{"compound": "rhombohedral VAlO3 (vanadium aluminum oxide)", "space_group": "No. 161", "system": "spin-polarized, FM", "method": "LDA", "density of states N(E) averaged over approximately EF ± 0.2 eV [states/eV per atom]": 0.718, "spin polarisation in the vicinity of the Fermi level [%]": 100, "max. atomic spin moment ms [μ_B]": 1.822}
{"compound": "orthorhombic SnSi3CGe3", "space_group": "No. 25", "method": "rSCAN", "density of states N(E) averaged over approximately EF ± 0.2 eV [states/eV per atom]": 0.102}
{"compound": "hexagonal WNbS2Te2", "space_group": "No. 187", "method": "r²SCAN+rVV10", "density of states N(E) averaged over approximately EF ± 0.2 eV [states/eV per atom]": 0.652}
{"compound": "cubic intermetallic ScPdZnAl", "space_group": "No. 216", "method": "PW91", "density of states N(E) averaged over approximately EF ± 0.2 eV [states/eV per atom]": 0.427, "Fermi-surface average of vF [10⁵ m/s]": 5.429}
{"compound": "Cu2AgSn", "space_group": "Fm-3m", "system": "+2.25% biaxial strain in the (001) plane, other dimensions held", "method": "r2SCAN", "density of states N(E) averaged over approximately EF ± 0.2 eV [states/eV per atom]": 0.216, "Fermi-surface average of vF [10⁵ m/s]": 12.50, "energy difference ΔE with respect to the unstrained lattice [meV/atom]": 10.22, "average in-plane stress (tensile positive) [GPa]": 4.599}
{"compound": "Ga2B3N4As", "space_group": "R3m", "method": "r2SCAN", "density of states N(E) averaged over approximately EF ± 0.2 eV [states/eV per atom]": 0.127}
{"compound": "Ga4NSb3", "space_group": "P-4m2", "system": "on the lattice of In4NSb3", "method": "r²SCAN+D3(BJ)", "density of states N(E) averaged over approximately EF ± 0.2 eV [states/eV per atom]": 0.214}
{"compound": "LiLaBi2", "space_group": "P4/nmm", "method": "rSCAN", "remark": "doubtful", "density of states N(E) averaged over approximately EF ± 0.2 eV [states/eV per atom]": 0.215}
{"compound": "face-centered cubic Mg", "method": "PBEsol", "density of states N(E) averaged over approximately EF ± 0.2 eV [states/eV per atom]": 0.464, "Voigt–Reuss–Hill shear modulus [GPa]": 15.85, "Hill Young's modulus EH [GPa]": 41.62, "energy difference ΔE with respect to the R-3m phase [meV/atom]": 13.27, "Poisson's ratio from the Hill-averaged bulk and shear moduli": 0.313, "vL (polycrystal) [km s⁻¹]": 5.717, "experiment": "Mg (P63/mmc): shear modulus = 16.5 GPa (298 K), Young's modulus = 44.7 GPa (isotropic); Mg (hcp, P63/mmc): Poisson's ratio = 0.28 (298 K), longitudinal speed of sound = 5797 m/s (polycrystal)"}
{"compound": "tetragonal FeNiB2 (iron nickel boride)", "space_group": "No. 119", "system": "biaxial ε∥ = +3.6%, (100) plane", "method": "WC", "density of states N(E) averaged over approximately EF ± 0.2 eV [states/eV per atom]": 0.616, "spin polarisation in the vicinity of the Fermi level [%]": -24.38, "max. atomic spin moment ms [μ_B]": 1.400}
{"compound": "tetragonal intermetallic Fe3Pt2Ni3", "space_group": "No. 99", "method": "LDA", "remark": "doubtful", "density of states N(E) averaged over approximately EF ± 0.2 eV [states/eV per atom]": 0.986, "spin polarisation in the vicinity of the Fermi level [%]": -33.54}
{"compound": "orthorhombic TaNbN2 (tantalum niobium nitride)", "space_group": "No. 44", "system": "biaxial ε∥ = -2%, (100) plane", "method": "PBEsol", "density of states N(E) averaged over approximately EF ± 0.2 eV [states/eV per atom]": 0.076, "energy difference ΔE with respect to the unstrained lattice [meV/atom]": 21.46, "average in-plane stress (tensile positive) [GPa]": -16.36}
{"compound": "tetragonal SiTa", "space_group": "No. 119", "method": "SCAN", "density of states N(E) averaged over approximately EF ± 0.2 eV [states/eV per atom]": 0.471}
{"compound": "cubic Sr2NiReO6 (strontium nickel rhenium oxide)", "space_group": "No. 225", "method": "PBE", "remark": "doubtful", "density of states N(E) averaged over approximately EF ± 0.2 eV [states/eV per atom]": 0.851, "spin polarisation in the vicinity of the Fermi level [%]": 32.50, "max. atomic spin moment ms [μ_B]": 0.352}
{"compound": "hexagonal TaSiC2", "space_group": "No. 186", "system": "[1-100]–[11-20] shear strain: +3.6%", "method": "PBEsol", "density of states N(E) averaged over approximately EF ± 0.2 eV [states/eV per atom]": 0.360, "energy difference ΔE with respect to the unstrained lattice [meV/atom]": 6.542, "shear component of the stress tensor [GPa]": 4.774}
{"compound": "tetragonal intermetallic Ag2CuIn", "space_group": "No. 123", "method": "vdW-DF-C09", "density of states N(E) averaged over approximately EF ± 0.2 eV [states/eV per atom]": 0.289, "Fermi-surface average of vF [10⁵ m/s]": 11.63}
{"compound": "tetragonal PbSi4Ge5", "space_group": "No. 119", "method": "PBEsol+SOC", "density of states N(E) averaged over approximately EF ± 0.2 eV [states/eV per atom]": 0.071}
{"compound": "orthorhombic ScNbH2 (scandium niobium hydride)", "space_group": "No. 47", "system": "biaxial ε∥ = +2.4%, (100) plane", "method": "r2SCAN", "density of states N(E) averaged over approximately EF ± 0.2 eV [states/eV per atom]": 0.382}
{"compound": "Ir", "system": "at 10 gigapascals", "method": "rSCAN", "density of states N(E) averaged over approximately EF ± 0.2 eV [states/eV per atom]": 0.859, "Fermi-surface average of vF [10⁵ m/s]": 8.364}
{"compound": "TiPt2Se6", "space_group": "P-3m1", "method": "rev-vdW-DF2", "density of states N(E) averaged over approximately EF ± 0.2 eV [states/eV per atom]": 0.266}
{"compound": "RuIrSi4", "space_group": "P4/mmm", "system": "+1% biaxial strain in the (110) plane", "method": "PBE", "density of states N(E) averaged over approximately EF ± 0.2 eV [states/eV per atom]": 0.563, "energy difference ΔE with respect to the unstrained lattice [meV/atom]": 0.815, "average in-plane stress (tensile positive) [GPa]": 0.926}
{"compound": "rhombohedral BiRuO3 (bismuth ruthenium oxide)", "space_group": "No. 161", "system": "+1.5% strain applied along the [0001] axis", "method": "WC", "density of states N(E) averaged over approximately EF ± 0.2 eV [states/eV per atom]": 0.720}
{"compound": "body-centered cubic Na", "method": "PBEsol", "density of states N(E) averaged over approximately EF ± 0.2 eV [states/eV per atom]": 0.458, "Fermi-surface average of vF [10⁵ m/s]": 10.71, "Voigt–Reuss–Hill shear modulus [GPa]": 2.81, "Hill Young's modulus EH [GPa]": 7.54, "elastic tensor component C11 [GPa]": 8.82, "elastic tensor component C12 [GPa]": 7.37, "experiment": "shear modulus = 2.53 GPa, Young's modulus = 6.79 GPa (bcc), C11 = 7.59 GPa (single crystal, 298 K), C12 = 6.2 GPa (300 K)"}
{"compound": "BiP", "space_group": "P-6m2", "method": "PBE", "density of states N(E) averaged over approximately EF ± 0.2 eV [states/eV per atom]": 0.478, "energy difference ΔE with respect to the R3m phase [meV/atom]": 210.7}
{"compound": "AlB2-type ZrB2", "method": "revPBE", "density of states N(E) averaged over approximately EF ± 0.2 eV [states/eV per atom]": 0.105}
{"compound": "trigonal MnMoH (manganese molybdenum hydride)", "space_group": "No. 156", "method": "r2SCAN", "density of states N(E) averaged over approximately EF ± 0.2 eV [states/eV per atom]": 0.692, "Fermi-surface average of vF [10⁵ m/s]": 2.925}
{"compound": "CrMnB8", "space_group": "C2/m", "method": "r2SCAN", "density of states N(E) averaged over approximately EF ± 0.2 eV [states/eV per atom]": 0.095, "spin polarisation in the vicinity of the Fermi level [%]": 6.83, "max. atomic spin moment ms [μ_B]": 0.771}
{"compound": "NbMoS4 (niobium molybdenum sulfide)", "system": "ultrathin sheet", "method": "PBEsol", "density of states N(E) averaged over approximately EF ± 0.2 eV [states/eV per atom]": 0.480}
{"compound": "orthorhombic intermetallic MgPb", "space_group": "No. 51", "system": "biaxial ε∥ = +1.5%, (001) plane", "method": "PBEsol", "remark": "doubtful", "density of states N(E) averaged over approximately EF ± 0.2 eV [states/eV per atom]": 0.403, "energy difference ΔE with respect to the unstrained lattice [meV/atom]": 3.118}
{"compound": "trigonal Ti4In2CN", "space_group": "No. 164", "method": "PBEsol", "density of states N(E) averaged over approximately EF ± 0.2 eV [states/eV per atom]": 0.400}
{"compound": "tetragonal YPbPS", "space_group": "No. 123", "method": "r2SCAN", "density of states N(E) averaged over approximately EF ± 0.2 eV [states/eV per atom]": 0.040}
{"compound": "Cs2AuBiI6", "space_group": "P4/mmm", "method": "PBEsol", "remark": "doubtful", "density of states N(E) averaged over approximately EF ± 0.2 eV [states/eV per atom]": 0.164}